Simulation summary

LDA gives CuSb2GaS5 in P3m1 a density of states within about 0.2 eV of the Fermi level of 0.186 states/eV per atom.